First-principles data

Formula; Functional; Remark; Dissociation energy at 0 K [eV]
the gas-phase dissociation TiI3⁻ → TiI2 + I⁻; ωB97M-V//ωB97X-D3(BJ); "not checked against measurements; unsure, as CCSD(T) disagrees"; 2.52
gas-phase dissociation Se(NMe2)⁻ → Se + NMe2⁻; ωB97M-V//ωB97X-D3(BJ); not checked against measurements; 3.39